adsorbed BH<sub>3</sub> on Mo(110) with preadsorbed O at 10.7 atoms/nm², slab cell with a surface area of 1.12 nm² | r2SCAN+rVV10//rev-vdW-DF2 (remark: the same calculation in rev-vdW-DF2 missed its lab check on clean surfaces; the layer has a lower arrangement that the search missed) | binding energy to the surface (negative if bound) -2.27 eV | adsorption energy relative to that on the clean surface (positive = destabilized) 0.91 eV
H2S adsorbed on hydroxylated α-Al2O3(0001), with 15.3 bridging OH per nm², coverage 0.73 per nm², intact | ωB97M-V//r2SCAN+rVV10 (remark: not checked against measurements) | ΔE<sub>ads</sub> (negative means binding) -0.38 eV
ethylenediamine adsorbed on α-cristobalite SiO2(101) with 4.9 single silanols per nm², coverage 0.61 per nm², intact | rev-vdW-DF2//r2SCAN+rVV10 (remark: the same calculation in r2SCAN+rVV10 missed its lab check) | ΔE<sub>ads</sub> (negative means binding) -1.11 eV
Si(100)-(2×1) with one Cl on each dimer atom and adsorbed HCl, adsorbed without dissociation, 0.85/nm² | RPA+rSE@PBEsol//r2SCAN+rVV10 (remark: not checked against measurements) | ΔE<sub>ads</sub> (negative means binding) -0.16 eV
NH on fluorinated monoclinic HfO<sub>2</sub>(-111) with 18.3 F/nm², adsorbed without dissociation, 0.76/nm² | r2SCAN+rVV10 (remark: not checked against measurements; the surface is metastable, as it has a lower form; a bond of the surface opens) | ΔE<sub>ads</sub> (negative means binding) -1.48 eV
CF3COOH adsorbed on Ru(0001), with a quarter layer of O in hcp hollows (2×2), coverage 0.99 per nm², intact | rev-vdW-DF2 (remark: not checked against measurements) | ΔE<sub>ads</sub> (negative means binding) -1.10 eV
SiMe3(NEt2) adsorbed on hydroxylated monoclinic ZrO2(-111), with 4.5 bridging OH per nm², adsorbed without dissociation, 0.75/nm² | ωB97M-V//r2SCAN+rVV10 (remark: not checked against measurements) | ΔE<sub>ads</sub> (negative means binding) -0.95 eV